Calculated properties

formula & symmetry & method & formation enthalpy [eV atom⁻¹] \\
\hline
GaAg₂SrGe & I4mm, tetragonal & LDA & -0.4 \\